First-principles data

Cs$_2$PbSe$_3$ in No. 12 / MACE-MPA-0+D3(BJ) (machine-learned potential) (remark: without LO-TO splitting) / highest optical phonon frequency at Γ 202 1/cm
YLuO$_3$ in No. 156 / AM05 (remark: without LO-TO splitting) / highest optical phonon frequency at Γ 515 1/cm